Computed values

[rev-vdW-DF2] the reaction H2* + F* → HF* + H* on Si-terminated Mo5Si3(110) (remark: DFT didn't follow the whole path): breaking H–H bond length in the transition state = 0.77 angstrom, forming H-F bond distance at the TS = 1.89 angstrom, imaginary frequency of the transition state (magnitude, rigid slab) = 365 1/cm, net charge on the adsorbate at the saddle point (Bader partitioning) = -0.69 e, zero-point vibrational energy correction to the forward reaction barrier = 0.05 eV
[rev-vdW-DF2] reaction H2* → 2 H* on Al-terminated RuAl(100) precovered with 3.7 N(CH3)2 per nm², lateral cell area: 1.07 nm² (remark: the layer has a lower arrangement that the search missed; counts from the reactant's rearranged layer): breaking H–H bond length in the transition state = 1.06 angstrom, imaginary frequency of the transition state (magnitude, rigid slab) = 1189 1/cm, net charge on the adsorbate at the saddle point (Bader partitioning) = -0.55 e, zero-point vibrational energy correction to the forward reaction barrier = -0.01 eV
[rev-vdW-DF2] the reaction H2* → 2 H* on Al/Rh-terminated RhAl(110) precovered with 4.9 I per nm², 1.01 nm² cell: breaking H–H bond length in the transition state = 1.23 angstrom, imaginary frequency of the transition state (magnitude, rigid slab) = 759 1/cm, net charge on the adsorbate at the saddle point (Bader partitioning) = -0.09 e, zero-point vibrational energy correction to the forward reaction barrier = -0.07 eV